crystal; space group; theory; shear sound speed (polycrystalline) [km/s]; Θ_D (elastic) [K]
HfNbSi2TaW; Ama2; PET-MAD-S 1.6 (machine-learned potential); 2.940; 385.1